Calculated properties

According to HSE06-D3(BJ)//r²SCAN+rVV10 with a ωB97M-V cluster correction, the reaction O-H* + MgCp2 → O-Mg(C5H5)* + CpH (first ligand exchange) on amorphous SiO2 surface with 4.1 OH groups per square nanometer (1.45 nm² supercell) (remark: not checked against measurements; a ligand has slipped in that state; one patch of a glass that a learned potential made; the reference surface relaxed to a lower form) has an E(pre-reaction complex) − E(surface) − E(gas-phase reactant) of -1.11 eV.

At the DFT-r2SCAN level, the 48 Ga atoms in amorphous In-Ga-Zn oxide (In:Ga:Zn = 1:4:1) (defect-free, quenched sample 5) (remark: not checked against measurements; a learned potential made the glass) shows a std dev of initial-state ΔBE(Ga 1s) over atomic sites of 0.32 eV, a lowest initial-state Ga 1s core-level shift (CLS) with respect to the mean binding energy of -0.52 eV and a most positive initial-state Ga 1s chemical shift from the average binding energy of these gallium atoms of 0.70 eV.

At the HSE06 ΔSCF on r²SCAN geometries level, Ga on Ge's site next to interstitial F in diamond-cubic Ge [Fd-3m] (at the measured lattice, charge 0, atom: Ge with 1 F at 1.86 Å and 3 Ge at 2.42 to 2.43 Å, 1.9 Å from the defect) (remark: such values missed their lab check; one k-point can split like atoms by about 0.3 eV) shows a Ge 2p binding energy shift with respect to the pristine bulk of 0.77 eV.

At the DFT-r2SCAN level, S on the N site next to Si on the Al site in 2H-AlN (charge 0, C1 but nearly Cs symmetry, atom: the defect's Si, with 3 N, 2 Al and 1 S as neighbours) shows a highest local vibrational mode (LVM) frequency with only this atom allowed to move of 518 cm⁻¹, a second-highest vibrational wavenumber from the single-atom partial Hessian (all other atoms frozen) of 504 cm⁻¹ and a lowest vibrational wavenumber from the single-atom partial Hessian (all other atoms frozen) of 429 cm⁻¹.

According to r²SCAN+rVV10 on rescaled rev-vdW-DF2 geometries, substitutional Nb on the Ni site 3.8 Å below the Ni-terminated δ-Ni2Si(100) surface (unit cell with b < a < c) (remark: the same calculation in rev-vdW-DF2 missed its lab check on pure metals; the clean slab may be magnetic; a whole plane shifted sideways, so it may depend on the slab's size) has a Nb_Ni defect formation energy (μ_Nb from solid Nb, μ_Ni from ferromagnetic bulk Ni) of 1.36 eV.

According to transition-state theory on HSE06-D3(BJ)//r²SCAN+rVV10, the reaction NH2* + H2O2 → OOH* + NH3 (surface group's replacement) on amorphous Si3N4 with 4.3 NH2 and 4.3 NH per nm² (1.16 nm² supercell) (remark: not checked against measurements; its edge-sharing tetrahedra may be unusually reactive; one patch of a glass that a learned potential made) has a log10 of the pseudo-first-order rate constant (s⁻¹) for reaction of a free site with the gas at 1 Torr and 200 °C of -3.5, a log10 of the pseudo-first-order rate constant (s⁻¹) for reaction of a free site with the gas at 1 Torr and 300 °C of -2.8, a log10 of the pseudo-first-order rate constant (s⁻¹) for reaction of a free site with the gas at 1 Torr and 400 °C of -2.4, a log10(k_f/s⁻¹) at 100 °C starting from the adsorbed pre-reaction complex of -5.1, a log10(k_f/s⁻¹) at 200 °C starting from the adsorbed pre-reaction complex of -1.5 and a log10(k_f/s⁻¹) at 300 °C starting from the adsorbed pre-reaction complex of 0.8.

At the binary-encounter-Bethe (BEB) theory on G0W0 levels//ωB97X-D3(BJ) level, gaseous GeHMeCl2 (name: dichloro(methyl)germane) (remark: not checked against measurements) shows an electron energy at the ionization cross section maximum of 67 eV.

At the PBEsol on r²SCAN geometries level, Al diffusing by the vacancy mechanism in orthorhombic IrSi [Pnma] (replacing silicon, paired with a silicon vacancy, b the shortest and c the longest axis) (remark: not checked against measurements) shows a vacancy–solute binding energy, positive for attraction of 0.07 eV.

At the r²SCAN with a full core hole level, an O atom (of a hydroxyl; neighbours Ga at 1.87 Å (which has 4 O), In at 2.17 Å (6 O); H at 0.983 Å; 0.98 Å from the defect) at interstitial H (charge +1; as a hydroxyl; nearest metals Ga at 2.3 Å, In at 2.6 Å, In at 2.8 Å, Ga at 3.1 Å and In at 3.2 Å) in amorphous In-Ga-Zn-O (In:Ga:Zn = 2:1:1) (remark: such values missed their lab check; a learned potential made the glass; includes a lasting rearrangement of the glass) shows an O K-edge absorption onset shift relative to the same atom without the defect of 2.58 eV and a shift in the center of gravity of the O K-edge absorption relative to the same atom without the defect of 0.99 eV.

At the r²SCAN+rVV10 level, t-phase Hf0.5Zr0.5O2 (space group P42/nmc) with 9.38 cation% Sc and 9.38 cation% P (stress-free, Hf13Zr13Sc3P3O64 SQS supercell, one configuration) (remark: the tetragonal cell is distorted, and is tetragonal only on average) shows a volume per cation of 33.19 Å3.

At the DFT-PBEsol level, diffusion of the interstitial C along the coincidence interface of B20 CoSi(001) with Ti-terminated TiN(111) (matched at 6:15 surface cells, rotated by 0°, TiN strained by 1.5% and -2.4%) (remark: the same calculation in r2SCAN missed its lab check; an idealized interface; not relaxed in its magnetic state; the interface was relaxed in a higher electronic state) shows a diffusion barrier along [100] of 1.79 eV, a diffusion barrier along [010] of 1.79 eV, a lowest-direction migration energy relative to bulk of 1.32 eV and a migration barrier in the easiest direction minus the bulk's, plus the segregation energy of -2.71 eV.

At the harmonic transition-state theory on optB88-vdW//rev-vdW-DF2 level, the reaction H2O2* → 2 OH* on Co(0001) (remark: the same calculation in rev-vdW-DF2 missed its lab check on barriers; only an estimate, as no saddle converged) shows a 200 °C forward rate constant, log10(k/s⁻¹) of 13.0, a 300 °C forward rate constant, log10(k/s⁻¹) of 13.1, a 400 °C forward rate constant, log10(k/s⁻¹) of 13.1, a log10 of the reverse reaction rate per site in s⁻¹ at unit coverages and 300 °C of -20.8 and a log10 of the reactive uptake coefficient per gas-surface collision at T = 300 °C of 0.0.

At the rev-vdW-DF2//r²SCAN+rVV10 level, the etch step (*Ge)(*Si)GeF2 + HF(g) → (*Si)GeF3 + *GeH (HF breaking the Ge-Ge back bond; once the site has reacted with 1 HF) on hydrogen-passivated Si0.5Ge0.5(100)-2×1 surface with a single H bonded to every dimer atom (at the Ge that loses its 2.43 Å bond, starting from F at 1.75 and 1.77 Å, Si at 2.39 Å and Ge at 2.43 Å, 1.22 nm² surface cell) (remark: not checked against measurements; one random arrangement of the alloy) shows an E_ads = E(surface + reactant) − E(surface) − E(reactant) of -0.43 eV and an energy of reaction (infinitely separated reactants to product) of 0.07 eV.

According to r²SCAN+rVV10, the ligand transfer F* + Al(CH3)3 → CH3* + AlF(CH3)2, which hands CH3 to a top Ga atom (originally bonded to 3 F and 2 O) on F-terminated β-Ga2O3(010) (11.6 F/nm²) (1.37 nm² surface cell) (remark: not checked against measurements; the surface is metastable, as it has a lower form) has an energy of the deepest well located, relative to the separated reactants of -3.66 eV and a reaction energy from the strongest-bound state located to the separated products of 2.54 eV.

According to rev-vdW-DF2, CH3CHCH2(ads) → CH3CHCH(ads) + H(ads) on Al-terminated D023-ZrAl3(110) (remark: this method missed its lab check) has a transition-state energy relative to the adsorbed reactant of 1.24 eV and an apparent activation energy relative to the gas-phase reactant of 0.30 eV.

According to DFT-r2SCAN, Hf on the Ga site in zinc blende GaP [F-43m] (ground-state configuration in each charge state) (remark: not checked against measurements) has a diagonal component of the isotropic elastic dipole tensor, P_11 = P_22 = P_33 (charge state -1, E_F at VBM, positive for lattice expansion) of 5.7 eV.